CeCo9Si4 [I4/mcm] by r2SCAN meta-GGA → cerium 5d occupation number per atom 2.6, occupied Ce 5d band centre relative to EF -3.11 eV, cerium 4f occupation number per atom 1.0, occupied Ce 4f band centre relative to EF -1.03 eV, cobalt 3d occupation number per atom 7.9, occupied Co 3d band centre relative to EF -2.54 eV
Rb3W2Cl9 [P63/mmc] by r2SCAN+U+rVV10 → valence-band hole effective mass within the ab plane 2.7 mₑ
tetragonal YMg₃Au₄ [P4/mmm] by r2SCAN meta-GGA → G-modulus 31.2 GPa, modulus of elasticity in tension 84.0 GPa, negative ratio of transverse to axial strain 0.35, D_calc 10.3 g cm⁻³, hydrostatic bulk modulus 90.4 GPa, AU 0.53
rhombohedral NaScS₂ [R3̄m] by r2SCAN shifted to the HSE06 gap → direct absorption edge (α = 1 μm⁻¹) 3.68 eV, calculated absorption threshold measured from the band-gap energy 0.94 eV, direct absorption edge (α = 10 μm⁻¹) 3.77 eV, α at 589 nm (direct transitions only) 0.00 per μm, theoretical maximum power conversion efficiency of a 0.5 μm thick solar cell from direct absorption 0.4 %